First-principles data

Measurements on NbLiO3 (R3c) find a band gap of 4.2 eV (trigonal, single crystal). With PBEsol, we obtain for ferroelectric NbLiO3 (R3c) a calculated largest eigenvalue gap in the neighborhood of the Fermi level of 3.496 eV and a calculated E_gap (HOMO-LUMO) of 3.496 eV. In the lab, unstrained ZnSe (wurtzite, P63mc) shows a band gap of 2.8 eV (0 K, direct). Calculations on wurtzite ZnSe (P63mc) (+0.75% biaxial strain in the (0001) plane) with revPBE+D3(BJ) yield a calculated largest eigenvalue gap in the neighborhood of the Fermi level of 1.507 eV and a calculated E_gap (HOMO-LUMO) of 1.507 eV. With rSCAN, we obtain for Ta substituting for V in VCoSi (I-4m2) (under -1% of biaxial strain in the (001) plane (on the ordered crystal's own axes), 1 in 8) a calculated largest eigenvalue gap in the neighborhood of the Fermi level of 0.698 eV and a calculated E_gap (HOMO-LUMO) of 0.698 eV. With HSE06@PBE, we obtain for SeS (P2) (remark: doubtful) a calculated largest eigenvalue gap in the neighborhood of the Fermi level of 1.666 eV and a calculated E_gap (HOMO-LUMO) of 1.666 eV.